Compound  Symmetry  Theory  Work function φ [eV]
tetragonal Zr4MnSi (221)  #124  r²SCAN  3.70